| Formula | Symmetry | System | Functional | Result | expt. |
|---|---|---|---|---|---|
| Au2HPS4 | P1 | +3% (001) biaxial strain, out-of-plane dimension fixed | vdW-DF-cx | calculated minimum direct band gap 2.353 eV | - |
| Ta2HfAsP2 | Amm2 | - | hybrid DFT (HSE06) | D(E) averaged from about 0.2 eV below to about 0.2 eV above EF 0.457 states/eV per atom | - |
| NiMo3Nb4 | Pmmm | - | DFT (PBEsol) | E_form -0.1 eV/atom | - |
| HfZrSnS6 | R3 | at 1 GPa | r2SCAN+D3(BJ) | unit cell dimension a 6.315 Å; length of lattice vector c 17.37 Å; calculated density 4.822 g/cm3; ⟨dNN⟩ 2.548 Å; distance from tin to the closest atom in its first coordination shell 2.562 Å; distance from tin to the furthest atom in its first coordination sphere 2.562 Å | - |
| Au3AgZn2 | P4/mmm | on the lattice of Au3AgCu2 | r2SCAN+rVV10 | D(E) averaged from about 0.2 eV below to about 0.2 eV above EF 0.275 states/eV per atom | - |
| Pb3Sr2BaSe6 | C2/m | - | DFT (PBEsol) | bulk modulus 48 GPa | - |
| TaWMo4 | Cmmm | -3% biaxial strain in the (010) plane | rev-vdW-DF2 | V/N 15 Å³/atom | - |
| tetragonal BaO2 | I4/mmm | - | DFT (PBEsol) | static dielectric constant κ 16 | static permittivity = 10.7 (C11, at 2 MHz) |